First-principles data

crystal	space group	case	method	remark	result
zinc incorporated at one Si lattice site 3.1 Å beneath the Si-terminated (111) surface of TiSi₂ (C54)	-	lattice constants ordered a < b < c	BEEF-vdW on rescaled rev-vdW-DF2 geometries	the same calculation in rev-vdW-DF2 missed its lab check on pure metals; the clean surface is partly reconstructed	formation energy of substitutional Zn on the Si site (referenced to the elemental solids) 0.83 eV; E_segr from a like site at 4.4 Å depth to this site (negative if exothermic) -0.12 eV
gaseous (allyl)(cyclopentadienyl)palladium (PdCp(allyl))	-	C atom (bonded to H, 2 C and Pd; C-C 1.40 to 1.44 Å, C-Pd 2.41 Å; one of 5 alike), isolated molecule	r²SCAN+rVV10	-	bond length d(C-H) 1.08 angstrom
loss of one H atom from adsorbed N(CH₃)₂ to the Co/Si-terminated CoSi(100) surface, leaving CH₃NCH₂* and H*	-	-	RPBE//rev-vdW-DF2	-	intrinsic activation energy of the surface step, from the adsorbed reactant 0.93 eV
polar orthorhombic HfO₂ (space group 29) with cation-site Al at 6.25% and compensating O vacancies on 1.56% of the O sublattice	-	epitaxial constraint: polar phase (001), biaxial strain -3%, orientation of lowest energy for this phase, 1 SQS, Hf₃₀Al₂O₆₃	r²SCAN+rVV10	not checked against measurements	energy relative to the polar o-phase (Pca2_1) film -57.6 meV per formula unit
RuO₂* → RuO* + O* on Ru(10-11)	-	-	optB88-vdW//rev-vdW-DF2	this method puts whole depositions too far uphill	ΔE_rxn (species adsorbed separately) -0.10 eV
wurtzite-type AlN with lutetium substituted on 8.33% of the cation sites	-	σ = 0, single SQS configuration, Al₄₄Lu₄N₄₈	PBEsol	-	ε11^S (static, ⊥ c) 8.70; εzz (static, z ∥ c) at constant strain 10.60
non-crystalline SiO₂ with 4.1 surface OH groups per square nanometer	-	reaction Ru(PhEt)(Et-chd) → Ru(PhEt)* + Et-chd (Ru(PhEt)(Et-chd) = (1-ethyl-1,4-cyclohexadiene)(ethylbenzene)ruthenium) at a full inhibitor layer of (dimethylamino)trimethylsilane (bound by SiMe3(NMe2) + H* → SiC3H9* + C2H7N; 2.8 per nm²), 1.45 nm² surface unit cell	rev-vdW-DF2//r²SCAN+rVV10	not checked against measurements; a higher saddle may lie on the way; from a constrained structure, not a true saddle; one patch of a glass that a learned potential made; the constraint may raise the top; the slab has a lower form; the top is only rough	transition-state level, with the zero of energy at the separated reactants 3.78 eV; change in transition-state energy due to the inhibitor (inhibited − uninhibited, most favorable site on each) 3.37 eV
gaseous RhBr4	-	name: rhodium tetrabromide	ωB97X-D3(BJ)	-	Rh partial atomic charge (Hirshfeld) 0.39 e; Hirshfeld q_min(Br) -0.13 e; most positive Br net atomic charge by Hirshfeld partitioning -0.06 e; integrated spin density on the Rh atom (Hirshfeld partitioning) 0.58; lowest Hirshfeld spin population on a single Br atom 0.05; maximum Hirshfeld atomic spin population for Br 0.16
two-atom system of uncharged Cr and Rb in free space	-	zero of energy at infinitely separated atoms, lowest electronic state obtained	scalar-relativistic r²SCAN	not checked against measurements	interaction energy at a separation of 0.25 Å 9283.3 eV; interaction energy at a separation of 0.3 Å 6120.6 eV; interaction energy at a separation of 0.35 Å 4171.1 eV; interaction energy at a separation of 0.4 Å 2850.7 eV; interaction energy at a separation of 0.45 Å 2020.8 eV; interaction energy at a separation of 0.5 Å 1483.3 eV
an extra Ru atom in amorphous Si4O5N2	-	mean over cells' lowest sites	r²SCAN+rVV10 on r²SCAN geometries	not checked against measurements; a learned potential made the glass; inside a band	transition level ε(3+/2+) measured from the VBM -0.66 eV
HCOOH adsorbed on hydroxylated bixbyite Y2O3(111), with 3.1 bridging OH per nm²	-	coverage 0.52 per nm², reacted: split into CHO2 (on Y) and H (on O), 1 O-H bond opened	rev-vdW-DF2//r²SCAN+rVV10	not checked against measurements; other products may be lower	reaction energy for chemisorption from the gas, with reaction at the surface (negative = exothermic) -2.47 eV
(32-54) twin boundary of TaN in its WC-type structure	-	-	RPBE	not checked against measurements	work of separation, W_sep 2.77 J/m²
non-crystalline Ga-Zn oxide of metal composition Ga:Zn = 1:1	-	Ga atom (bonded to 5 O; 2.36 Å from the defect) at interstitial H (charge -1; as a hydroxyl; nearest metals Ga at 2.4 Å, Zn at 2.4 Å, Zn at 2.7 Å, Zn at 3.1 Å and Zn at 3.2 Å)	r²SCAN	not checked against measurements; a learned potential made the glass; metals trap two of the electrons, and in HSE06 such forms are almost never as stable as charge +1; includes a lasting rearrangement of the glass; without the cell's charged background, about 0.2 eV higher per unit of positive charge; with the core hole its sign may differ	Ga 1s XPS binding energy shift (initial-state approximation) referenced to the mean of all Ga sites in the defect-free film -0.17 eV; Ga 1s BE shift (initial state only, same atom, defective minus pristine) 0.17 eV
Al(C₃H₆NO₃)(H₂O)₄²⁺ (aq)	-	octahedral, singlet, ligand bound by 1 amine N and 1 carboxyl O, protonated at alcohol O; ligand, in any protonation state: L-serinate	B3LYP-D4/C-PCM with no outer waters	-	length of the O–H bond to the most positive H atom 0.973 angstrom; zero-point energy (ZPE) 545.9 kJ/mol; co-ordination number of the aluminum centre 6
amorphous In-Zn oxide (In:Zn = 2:1)	-	O atom (bonded to 4 In at 2.18 to 2.30 Å), defect-free, quenched sample 1	r²SCAN with semicore states	such values missed their lab check; a learned potential made the glass	C_Q (e²qQ/h) of ¹⁷O -1.81 MHz
bare Cu(111) vs. a-HfO₂ (6.7 OH/nm²)	-	initial uptake of tetrakis(tert-butoxo)hafnium after the inhibitor (dimethylamino)trimethylsilane (100 Pa; a full layer wherever it stays), partial pressure of the precursor: 10 Pa	transition-state theory on rev-vdW-DF2//r²SCAN+rVV10 (no better than guessing on published processes)	this method missed its lab check on sticking probabilities; first steps on ideal surfaces, not a film's selectivity; one patch of a glass that a learned potential made; the limits are for a further step that takes 1 s or no time; this approach missed its lab check on selectivity; uptake on HfO2 is rough	lower limit of log_10[R_uptake(Cu(111))/R_uptake(HfO₂)] at 250 °C 10.7; log10(uptake rate on Cu(111) / uptake rate on HfO₂) at 250 °C, upper limit 13.7
clean Mo(110)	-	surface Mo atom (bonded to 10 Mo, and to N and C of the adsorbate; 0.1 Å above the adsorbate-free surface's top heavy atom) beside the adsorbed product of the step NMe2* → MeN=CH2* + H* (earlier: NMe2 is adsorbed alone), adsorbed at a surface density of 0.89 × 10¹⁴ per cm²	RPBE ΔSCF on r²SCAN+rVV10 geometries	its lab check passed, but had no case like this; the product may have lower forms	Mo 3d5/2 BE (vs. EF, one-point calibration to experiment) 227.88 eV; Mo 3d5/2 CLS relative to the substrate component -0.01 eV
h-BN	P6₃/mmc, No. 194	pair made of the nitrogen vacancy and a hydrogen interstitial defect (V_N–Hᵢ), at the measured lattice, charge -1, spin 1/2, about Cs symmetry, nucleus: B with 2 N at 1.48 to 1.58 Å and 1 B at 1.86 Å, with the most spin, mean of 2 alike	HSE06	in a test radical the isotropic part was over 25% off the all-electron value	isotropic hyperfine parameter a for ¹¹B 15.1 MHz; b(¹¹B) (A∥ = a + 2b) 20.1 MHz
amorphous Ga₂O₃	-	Ga atom (neighbours O at 1.87, 1.89, 1.89, 1.91 and 2.16 Å; nearest metal Ga at 2.80 Å; 4.59 Å from the defect) at an O vacancy (charge +1; the missing O was bonded to 3 Ga; nearest metals Ga at 1.7 Å, Ga at 2.3 Å, Ga at 3.1 Å, Ga at 3.3 Å and Ga at 3.6 Å)	LAK on r²SCAN geometries	a learned potential made the glass; this form is never the stable one in HSE06	s-orbital spin population in the atom's PAW sphere 0.002 electrons; α minus β p-electron population in the atom's PAW sphere 0.002 electrons; on-site d spin population (PAW sphere) 0.001 electrons
zincblende GaAs	-	gallium-site phosphorus (PGa), total spin moment of 0 μB in the +2 charge state and 1 μB in the +1 charge state	DD-r²SCAN + one-dimensional multiphonon theory with HSE06 coupling	from an extrapolated curve; other routes probably dominate; such values missed their lab check badly, and real capture can be far faster	direct nonradiative multiphonon electron capture cross section at T = 300 K, initial charge state +2 4.3e-18 cm²
gas-phase dissociation HfF3(NMe2) → HfF3 + NMe2	-	-	B2GP-PLYP-D3(BJ)//ωB97X-D3(BJ)	not checked against measurements	bond dissociation energy at 0 K 4.19 eV
InGaZnO4	P2/m	W on In's site, with its cations ordered, on the In site with 6 O neighbours at a mean 2.19 Å, net spin 1 μB at charge +2 and 2 μB at charge +1	HISS	such barriers missed their lab check, and real ones can be far lower	Eb,n (classical, CC diagram, q = +2 before capture) 0.00 eV; Marcus activation energy for electron capture by the defect in charge state +2 0.00 eV; Marcus barrier for hole capture in charge state +1 0.88 eV
diamond cubic Si	-	pair made of substitutional indium and an oxygen interstitial defect (In_Si–Oᵢ), charge 0, spin 1/2, about Cs symmetry, nucleus: Si with 4 Si at 2.35 to 2.36 Å, 5.82 Å from the atom with the most spin	r²SCAN on HSE06 geometries	-	net spin within the atom's Voronoi cell 0.043 electrons
a-In–Ga–Zn–O with cation ratio In:Ga:Zn = 3:1:2	-	In atom (bonded to 5 O; 3.85 Å from the defect) at an O vacancy (charge +2; the missing O was bonded to 3 In and 1 Zn; nearest metals In at 2.4 Å, In at 2.5 Å, In at 2.6 Å, Zn at 2.8 Å and In at 3.5 Å)	r²SCAN	such values missed their lab check, which had only other elements; a learned potential made the glass	¹¹⁵In NQCC (C_Q) 350 MHz; quadrupole asymmetry parameter η 0.84
wurtzite-type GaN with yttrium substituted on 25% of the cation sites	-	σ = 0, single SQS configuration, Ga₃₆Y₁₂N₄₈	PBEsol	not checked against measurements	ε11^S (static, ⊥ c) 11.72; εzz (static, z ∥ c) at constant strain 14.54
CO₂ adsorbate on RuAl(100), Al-terminated	-	-	rev-vdW-DF2	this method missed its lab check	adsorption energy, with more negative values meaning stronger binding -1.67 eV; formation energy relative to H₂O(g), CH₄(g) and H₂(g) 0.32 eV
loss of NH₃⁺ from gaseous SnH₂(NH₃)⁺ to leave neutral SnH₂	-	-	ωB97M-V//ωB97X-D3(BJ)	not checked against measurements	dissociation energy D_0 3.63 eV
Ti6O	P-31c	r2SCAN structure	LAK + Boltzmann transport with a constant mean free path	the same calculation in r2SCAN missed its lab check	ordinary low-field Hall coefficient RH for B ∥ a at 295 K (negative for electrons) 6.00 ×10⁻¹⁰ m³/C; initial slope dρ_H/dB of the ordinary Hall resistivity at 295 K for B ∥ c (negative if electron-like) -4.77 ×10⁻¹⁰ m³/C; ordinary ⟨RH⟩ (295 K, B → 0, orientation average) 2.41 ×10⁻¹⁰ m³/C
4H-SiC	P6₃mc, No. 186	4H, C(k) site	r²SCAN	-	shortest C–Si distance around C (×4) 1.89 angstrom; harmonic carbon–silicon stretch constant for the 4 closest silicon atoms 10.1 eV/Å²
amorphous Al2O3 with 7.2 OH per nm²	-	reaction SiMe2(C2H4CF3)(NMe2) → SiMe2(C2H4CF3)* + NMe2* (SiMe2(C2H4CF3)(NMe2) = (dimethylamino)dimethyl(3,3,3-trifluoropropyl)silane), 1.11 nm² cell, gas at 10 Pa	transition-state theory on HSE06-D3(BJ)//r²SCAN+rVV10	r2SCAN+rVV10 missed its lab check on sticking probabilities; crowded by its periodic images; one patch of a glass that a learned potential made; other bonds change too; the slab has a lower form; with estimated vibrations	log10 of the forward rate constant from the adsorbed state (s⁻¹) at 250 °C -2.8
single Ru adatom on β-Si3N4(10-10) with 4.5 NH2 and 4.5 NH per nm²	-	non-reacted adsorption configuration	r²SCAN+rVV10	this method missed its lab check; may include a change of the surface itself; rests on an intact structure that is metastable against reacting with the surface	binding energy relative to the free atom (positive = bound) 1.47 eV
surface-bound Si(CH₃)₂(OC(CH₃)(CHC(CH₃)(O))) on Ni(111)	-	-	rev-vdW-DF2	-	Si-C bond length of the adsorbed species 1.89 angstrom